Simulation summary

## In2Br4ICl [Cm]
HSE06+D3 results
calculated band gap: 3.5 eV

## ordered LaIn0.5Ga1.5Al2 [Amm2], [001] axis strained uniaxially by +1.6%
PBEsol+SOC results
calculated band gap: 0.0 eV

## CsRbCd2Bi2 [P4mm]
DFT-HSE06 results
calculated band gap: 0.0 eV

## BeZn2CdSeTe3 [Pm]
HSE12 results
calculated band gap: 2.1 eV

## RuWSi2 [P-6m2]
PBEsol+DMFT results
calculated band gap: 0.0 eV

## CrMo2VO6 [R3], under 6 GPa
DFT-PBEsol results
calculated band gap: 0.0 eV

## MoTiCN [I-4m2]
HSE03 results
calculated band gap: 0.0 eV

## ReMoTiS6 [Cm]
r²SCAN+rVV10 results
calculated band gap: 0.0 eV